Simulation summary

[PET-MAD-S 1.6 (machine-learned potential)] tetragonal Zr₂CN (P4/mmm), +2.25% uniaxial strain along [100], other dimensions held (remark: without LO-TO splitting): highest Γ-point phonon frequency = 480 1/cm
[PET-OMAD-S (machine-learned potential)] tetragonal Ti-Pd-Zn compound Ti₂PdZn (P4/mmm) (remark: doubtful: it relaxed to a cell whose proportions differ from the given one's by over 8%; without LO-TO splitting): highest Γ-point phonon frequency = 265 1/cm
[vdW-DF-cx] cubic Lu-Cu-Li compound LuCu₂Li (Fm3̄m), on the lattice of LuCu2In (remark: without LO-TO splitting): highest Γ-point phonon frequency = 342 1/cm
[SevenNet-0+D3(BJ) (machine-learned potential)] trigonal ordered Ga₀.₅Al₀.₅As (P3m1), +1% biaxial strain in the (0001) plane (remark: without LO-TO splitting): highest Γ-point phonon frequency = 301 1/cm
[DFT (LDA)] cubic diamond (C) (remark: without LO-TO splitting): highest Γ-point phonon frequency = 1325 1/cm; vs lab value: highest zone-centre phonon = 1332 cm⁻¹ (diamond, single crystal, T2g, Raman)
[PBE+D3(BJ)] WSeTe (P63mc), -1.5% biaxial strain in the (0001) plane (remark: without LO-TO splitting): highest Γ-point phonon frequency = 283 1/cm
[RPBE] cubic CsO₄Cl (remark: without LO-TO splitting): highest Γ-point phonon frequency = 1025 1/cm
[DFT-PBEsol] trigonal ordered Mg₀.₂₅Zn₀.₇₅O (P3m1), -2% uniaxial strain along [0001] (remark: without LO-TO splitting): highest Γ-point phonon frequency = 583 1/cm